Computed values

| compound | symmetry | case | functional | remark | result |
|---|---|---|---|---|---|
| Ge3Te4 | #166 | - | r2SCAN+rVV10 | - | DOS within ~0.4 eV of E_F 0.482 states/eV per atom |
| Al5Ga2Ag | #12 | substitutional copper on the silver site (Cu_Ag), 1 in 4 | r2SCAN+SOC | - | DOS within ~0.4 eV of E_F 0.318 states/eV per atom |
| AlPd2Nb | #123 | substitutional silicon on the aluminum site (Si_Al), 1 in 8 | DFT (PBEsol) | doubtful: the average over energy may be far from the value at the Fermi level itself, and can even change the other way | DOS within ~0.4 eV of E_F 0.612 states/eV per atom |
| AgY5 | #123 | substitutional tantalum on the yttrium site (Ta_Y) (site 1 of 3), 1 in 20 | DFT (PBEsol) | - | DOS within ~0.4 eV of E_F 1.330 states/eV per atom |
| Ga2PtIrLa | #67 | substitutional cobalt on the platinum site (Co_Pt), 1 in 6 | DFT (PBEsol) | - | DOS within ~0.4 eV of E_F 0.550 states/eV per atom |
| Al2Cu4HfCa | #187 | substitutional molybdenum on the hafnium site (Mo_Hf), 1 in 4 | vdW-DF3-opt1 | - | DOS within ~0.4 eV of E_F 0.429 states/eV per atom |
| TaGe2 | #153 | substitutional lead on the germanium site (Pb_Ge), 1 in 18 | DFT (PBEsol) | doubtful: the average over energy may be far from the value at the Fermi level itself, and can even change the other way | DOS within ~0.4 eV of E_F 0.326 states/eV per atom |
| Al5ZnSc6 | #65 | neutral aluminum monovacancy (V_Al) (site 3 of 3), 36-atom cell | DFT (PBEsol) | - | DOS within ~0.4 eV of E_F 0.615 states/eV per atom |
| Ni8PtCoFe2 | #10 | substitutional manganese on the iron site (Mn_Fe), 1 in 4 | hybrid DFT (HSE06) | - | DOS within ~0.4 eV of E_F 0.301 states/eV per atom; spin polarization near E_F -37.17 %; net spin magnetization integrated over the cell 31.55 μ_B; largest single-site spin moment (m_max) 3.860 μ_B |
| In2Pd4ZrHf | #187 | neutral zirconium self-interstitial (Zr_i), 32-atom cell | DFT (r2SCAN) | - | DOS within ~0.4 eV of E_F 0.507 states/eV per atom |
| Co2La5Ge | #69 | neutral germanium monovacancy (V_Ge), 32-atom cell | DFT (PBEsol) | - | DOS within ~0.4 eV of E_F 0.988 states/eV per atom |
| GaV2C | #194 | substitutional arsenic on the gallium site (As_Ga), 1 in 8 | hybrid DFT (HSE06) | - | DOS within ~0.4 eV of E_F 0.390 states/eV per atom |
| Ra2CaPtO6 | Fm-3m | neutral O interstitial, 40-atom cell | DFT-LDA | - | DOS within ~0.4 eV of E_F 0.615 states/eV per atom |
| Al4Cu5Ni | #156 | substitutional indium on the aluminum site (In_Al) (site 2 of 4), 25% In | DFT (PBEsol) | - | DOS within ~0.4 eV of E_F 0.522 states/eV per atom; spin polarization near E_F -8.50 % |
| CuZrSi | #62 | substitutional manganese on the copper site (Mn_Cu), 1 in 8 | DFT (r2SCAN) | - | DOS within ~0.4 eV of E_F 0.456 states/eV per atom |
| Zr2HfN3 | #187 | - | r2SCAN+rVV10 | - | DOS within ~0.4 eV of E_F 0.236 states/eV per atom |
| Rh5Mg2B2Ge | #127 | substitutional gallium on the germanium site (Ga_Ge), 1 in 4 | SG4 | - | DOS within ~0.4 eV of E_F 0.240 states/eV per atom |
| Sn3Ge4Si5 | #1 | neutral germanium monovacancy (V_Ge) (site 1 of 4), 24-atom cell | HSEsol | - | DOS within ~0.4 eV of E_F 0.140 states/eV per atom |
| HfSTe | - | Br substituting for S in a sheet, 8.33% Br | DFT-LDA | - | DOS within ~0.4 eV of E_F 0.259 states/eV per atom |
| RuY7I12 | #148 | - | rMS-RPBEl | - | DOS within ~0.4 eV of E_F 0.436 states/eV per atom; spin polarization near E_F -17.05 %; largest single-site spin moment (m_max) 0.095 μ_B |
| AlAg2TeSe4 | #1 | substitutional germanium on the aluminum site (Ge_Al), 1 in 4 | r2SCAN+SOC | - | DOS within ~0.4 eV of E_F 0.364 states/eV per atom |
| ZrSc2S3 | #194 | neutral scandium self-interstitial (Sc_i), 36-atom cell | DFT (PBEsol) | - | DOS within ~0.4 eV of E_F 0.497 states/eV per atom |
| RuTa3Se8 | #8 | neutral antisite ruthenium on the selenium sublattice (Ru_Se) (site 1 of 4), 24-atom cell | DFT (r2SCAN) | - | DOS within ~0.4 eV of E_F 0.524 states/eV per atom |
| AlZn2Ba2 | #12 | - | DFT (r2SCAN) | - | DOS within ~0.4 eV of E_F 0.744 states/eV per atom |